Computed values

Mn3Si (space group P63/mmc) was studied in PBEsol (remark: not the ground state), where its energy of formation equals -0.26 eV per atom. Experimentally, Mn3Si (Fm-3m) has a formation enthalpy of -114 kJ/mol (298 K). Within PBEsol, monoclinic VMoSi3Ge (space group Cm, monoclinic) (+4.5% biaxial strain in (100), no Poisson relaxation) is found to have a density of states within about 0.2 eV of the Fermi level of 0.390 states/eV per atom, an energy relative to the unstrained cell of 68.16 meV/atom and a mean in-plane stress, positive in tension of 16.36 GPa. Nd3InN (space group Pm-3m) was studied in HSE06 (remark: doubtful: the cells may be in different spin or electronic states, so their differences needn't come from the stated change), where its density of states within about 0.2 eV of the Fermi level equals 2.400 states/eV per atom, its spin polarisation near the Fermi level equals 62.47 % and its largest spin moment on one atom equals 3.388 μB. Within PBEsol, Al8As7Sb (space group P-4m2) (remark: doubtful) is found to have a hole mass (harmonic mean over directions) of 0.234 m_e.